Calculated properties

* breaking of the Ga-As bond in a cluster model of GaAs, Ga(OH)2(H2O)-AsH2, on reaction with H3PO4 in the aqueous phase, microsolvated by 3 extra waters, 1 mol/L etchant, metal binds the entering ligand first: ωB97M-V/C-PCM//B3LYP-D4 (remark: this method missed its lab check; in ωB97M-V/SMD it lies below a neighboring minimum, so is no barrier from that side; includes the metal's uptake of water; the metal may hold too few waters) Gibbs free energy change from the isolated reactants to transition state 3 (gallium–arsenic bond scission) at 25 °C -8.5 kJ mol⁻¹
* amorphous Al2SiO5, reaction Si-O + NH3 → Si-NH2 + H-O of one molecule with one Si-O bond, at one 1.6 Å bond picked for a low product, with the attacked Si bonded to 4 O, and the leaving O to 1 Si and 1 Al at an angle of 156° to the bond, before the molecule comes: r²SCAN+rVV10 (remark: a learned potential made the glass) atoms-in-molecules (AIM) charge on the Si undergoing attack 3.24 e, net atomic charge of the leaving O from Bader analysis -1.63 e
* NiCl2(10-14), reaction Ni* + 2 Cl* + C2H6(g) → Ni vacancy + NiCl(C2H5)(g) + HCl(g) at a top Ni atom (originally bonded to 5 Cl), 1.44 nm² cell: RPBE//r²SCAN+rVV10 (remark: r2SCAN+rVV10 missed its lab check on which materials etch; another spin state is close in energy; its electronic state is in doubt) total reaction energy per atom removed 2.75 eV
* SiH4 on β-Si3N4(0001) with 6.0 F and 6.0 NH per nm², adsorbed as the whole molecule, 0.67 per square nanometre: RPA@PBEsol//r²SCAN+rVV10 (remark: not checked against measurements) adsorption energy (negative if bound) -0.16 eV
* dried amorphous SiO2 surface with strained, exposed Si and a free OH density of 1.4 nm⁻², surface Si atom (bonded to 4 O, and to C of the adsorbate; 1.5 Å below the adsorbate-free surface's top heavy atom) beside intact adsorbed pyrrole, surface concentration Γ = 0.69 nm⁻²: r²SCAN ΔSCF on r²SCAN+rVV10 geometries (remark: its lab check passed, but had no case like this; one small patch, and a learned potential made the glass; the surface is metastable, as it has a lower form) EB(Si 2p3/2) (adsorbate-free surface E_vac = 0, calibrated to one experimental line) 108.86 eV, XPS chemical shift of Si 2p3/2 from the substrate component 0.05 eV, Si 2p3/2 initial-state shift vs. the substrate line 0.58 eV, final-state (screening) contribution to the Si 2p3/2 binding energy shift from the substrate line -0.53 eV
* dissociation of adsorbed Al(CH3)Br2 into Al(CH3)Br* and Br* on Al-terminated Al3Ti(110): rev-vdW-DF2 breaking Al-Br bond distance at the TS 3.27 Å, imaginary frequency of the transition state (magnitude, rigid slab) 42 1/cm, q_Bader(ads) at the TS -1.20 e, zero-point energy correction to the forward activation energy -0.01 eV
* CNC(CH2)NC* dissociation into CH2CNC* and CN* on Co(0001): rev-vdW-DF2 breaking N-C bond distance at the TS 1.98 Å, imaginary frequency of the transition state (magnitude, rigid slab) 385 1/cm, q_Bader(ads) at the TS -1.47 e, zero-point energy correction to the forward activation energy -0.10 eV
* amorphous 5:1:3 indium-gallium-zinc oxide, 8 Ga atoms, pristine, quenched model 2: HSE06 on r²SCAN geometries (remark: such values missed their lab check; a learned potential made the glass) mean absolute ⁷¹Ga quadrupolar coupling constant C_Q over all sites 15.2 MHz